Calculated properties

PBEsol+DMFT run on delafossite AgAlO2 [R-3m], Cr-for-Ag substitution (CrAg), 14.3% Cr-doped finished: long-time d-shell moment in the paramagnet (maximum over sites) = 4.618 μ_B, max. d-shell μ_inst = 4.661 μ_B
PBEsol+DMFT run on Mn4C [Pm-3m], neutral Mn vacancy (VMn) (12-fold site), 40 atoms per supercell finished: long-time d-shell moment in the paramagnet (maximum over sites) = 3.797 μ_B, max. d-shell μ_inst = 3.917 μ_B
PBEsol+DMFT run on MoMnGaC [P63mc], neutral Mo vacancy (VMo), 32 atoms per supercell finished: long-time d-shell moment in the paramagnet (maximum over sites) = 1.957 μ_B, max. d-shell μ_inst = 2.624 μ_B
PBEsol+DMFT run on V3Ga2N [P4132], B-for-N substitution (B_N), on 1 of 4 sublattice sites finished: long-time d-shell moment in the paramagnet (maximum over sites) = 0.200 μ_B, max. d-shell μ_inst = 1.841 μ_B
PBEsol+DMFT run on NiO [R-3m], Sc-for-Ni substitution (ScNi), on 1 of 14 sublattice sites finished: long-time d-shell moment in the paramagnet (maximum over sites) = 1.884 μ_B, max. d-shell μ_inst = 1.914 μ_B
PBEsol+DMFT run on Y2MnPt3Si4 [P-4m2], Mo-for-Mn substitution (MoMn), on 1 of 4 sublattice sites finished: long-time d-shell moment in the paramagnet (maximum over sites) = 3.017 μ_B, max. d-shell μ_inst = 3.288 μ_B
PBEsol+DMFT run on CaFeO2Cl [C2/m] (remark: not the ground state) finished: long-time d-shell moment in the paramagnet (maximum over sites) = 4.703 μ_B, max. d-shell μ_inst = 4.730 μ_B
PBEsol+DMFT run on wolframite-type NiMoO4 [P2/c] (remark: not the ground state) finished: long-time d-shell moment in the paramagnet (maximum over sites) = 1.814 μ_B, max. d-shell μ_inst = 1.871 μ_B
PBEsol+DMFT run on SrRhPF [P4/nmm] finished: long-time d-shell moment in the paramagnet (maximum over sites) = 0.106 μ_B, max. d-shell μ_inst = 1.150 μ_B
PBEsol+DMFT run on GeCu2O4 [C2/c], Ti-for-Ge substitution (TiGe), on 1 of 4 sublattice sites finished: long-time d-shell moment in the paramagnet (maximum over sites) = 0.850 μ_B, max. d-shell μ_inst = 0.938 μ_B
PBEsol+DMFT run on (11-20)-oriented CrTiSiN surface [R3m], 4.3 Å thick finished: long-time d-shell moment in the paramagnet (maximum over sites) = 3.711 μ_B, max. d-shell μ_inst = 3.905 μ_B
PBEsol+DMFT run on Fe2CoSnN [P4/mmm], neutral Co vacancy (VCo), 30 atoms per supercell finished: long-time d-shell moment in the paramagnet (maximum over sites) = 1.442 μ_B, max. d-shell μ_inst = 2.158 μ_B
PBEsol+DMFT run on (110)-oriented NiVO4 surface [C2/c], 9.0 Å thick finished: long-time d-shell moment in the paramagnet (maximum over sites) = 1.047 μ_B, max. d-shell μ_inst = 1.454 μ_B
PBEsol+DMFT run on (001)-oriented Ni5GeAs2 surface [Immm], 5.6 Å thick finished: long-time d-shell moment in the paramagnet (maximum over sites) = 0.121 μ_B, max. d-shell μ_inst = 1.012 μ_B, ratio of the quasiparticle effective mass to the band mass = 1.442
PBEsol+DMFT run on (100)-oriented LaCoGeN surface [P4/nmm], 3.8 Å thick finished: long-time d-shell moment in the paramagnet (maximum over sites) = 0.586 μ_B, max. d-shell μ_inst = 1.493 μ_B, ratio of the quasiparticle effective mass to the band mass = 1.794
PBEsol+DMFT run on TiRh3 [Pm-3m], Lu-for-Ti substitution (LuTi), 12.5% Lu-doped finished: long-time d-shell moment in the paramagnet (maximum over sites) = 0.097 μ_B, max. d-shell μ_inst = 1.560 μ_B
PBEsol+DMFT run on Ti2NiAl [P4/mmm] finished: long-time d-shell moment in the paramagnet (maximum over sites) = 0.240 μ_B, max. d-shell μ_inst = 1.668 μ_B
PBEsol+DMFT run on LuMn6Sn6 [P6/mmm], Sb-for-Sn substitution (SbSn) (site 2 of 3), on 1 of 18 sublattice sites finished: long-time d-shell moment in the paramagnet (maximum over sites) = 3.114 μ_B, max. d-shell μ_inst = 3.373 μ_B
PBEsol+DMFT run on MnCu2Ge [Cmcm] finished: long-time d-shell moment in the paramagnet (maximum over sites) = 3.109 μ_B, max. d-shell μ_inst = 3.338 μ_B
PBEsol+DMFT run on CoS2O6F2 [P-3], neutral F vacancy (VF), 33 atoms per supercell finished: long-time d-shell moment in the paramagnet (maximum over sites) = 2.852 μ_B, max. d-shell μ_inst = 2.881 μ_B
PBEsol+DMFT run on SrCoNiP2 [I-4m2], neutral Ni vacancy (VNi), 25 atoms per supercell finished: long-time d-shell moment in the paramagnet (maximum over sites) = 0.265 μ_B, max. d-shell μ_inst = 1.405 μ_B
PBEsol+DMFT run on Zr3TiMoC5 [Cm] finished: long-time d-shell moment in the paramagnet (maximum over sites) = 0.129 μ_B, max. d-shell μ_inst = 1.742 μ_B
PBEsol+DMFT run on Rb2Mn3S4 [Ibam], neutral S vacancy (VS), 36 atoms per supercell (remark: not the ground state) finished: long-time d-shell moment in the paramagnet (maximum over sites) = 4.827 μ_B, max. d-shell μ_inst = 4.845 μ_B
PBEsol+DMFT run on TiSn2S6, two-dimensional crystal finished: long-time d-shell moment in the paramagnet (maximum over sites) = 0.035 μ_B, max. d-shell μ_inst = 1.337 μ_B
PBEsol+DMFT run on TaNb7P8 [Cmm2], O-for-P substitution (OP) (site 3 of 5), 12.5% O-doped finished: long-time d-shell moment in the paramagnet (maximum over sites) = 0.090 μ_B, max. d-shell μ_inst = 1.715 μ_B
PBEsol+DMFT run on ZrNbTiGe2 [Cmmm] finished: long-time d-shell moment in the paramagnet (maximum over sites) = 0.190 μ_B, max. d-shell μ_inst = 1.743 μ_B, ratio of the quasiparticle effective mass to the band mass = 1.121
PBEsol+DMFT run on Ti4P3 [I-43d], neutral P interstitial, 28-atom cell finished: long-time d-shell moment in the paramagnet (maximum over sites) = 0.129 μ_B, max. d-shell μ_inst = 1.634 μ_B
PBEsol+DMFT run on Fe5GaP [P4/mmm], neutral Ga-on-P antisite, 28-atom cell finished: long-time d-shell moment in the paramagnet (maximum over sites) = 1.949 μ_B, max. d-shell μ_inst = 2.382 μ_B
PBEsol+DMFT run on Li2RuBr6 [R-3] finished: long-time d-shell moment in the paramagnet (maximum over sites) = 1.762 μ_B, max. d-shell μ_inst = 2.155 μ_B
PBEsol+DMFT run on fluorite-type PtSn2 [Fm-3m], Fe substituting for Sn, 1 in 16 finished: long-time d-shell moment in the paramagnet (maximum over sites) = 2.837 μ_B, max. d-shell μ_inst = 2.939 μ_B
PBEsol+DMFT run on TaNb3Co8Ga4 [Pm-3m] finished: long-time d-shell moment in the paramagnet (maximum over sites) = 0.523 μ_B, max. d-shell μ_inst = 1.694 μ_B, ratio of the quasiparticle effective mass to the band mass = 1.936
PBEsol+DMFT run on MnFeCoNi [I-4m2], Al-for-Ni substitution (AlNi), 20% Al-doped finished: long-time d-shell moment in the paramagnet (maximum over sites) = 2.166 μ_B, max. d-shell μ_inst = 2.807 μ_B